{"compound": "hafnium titanium nitride HfTiN₂", "space_group": "#59", "system": "(010) surface, 8.8-Å-thick slab", "method": "DFT-PBEsol", "vacuum work function [eV]": 2.5}
{"compound": "TaW", "space_group": "Pm-3m", "system": "(110) surface, 4.6 Å film", "method": "DFT-PBE", "vacuum work function [eV]": 4.6}